Computed values

CaAu4Al8Si (P4mm), neutral Au-on-Al antisite (site 1 of 4), 28-atom cell, from the pure elements; SevenNet-0 (machine-learned potential); defect formation energy: -0.3 eV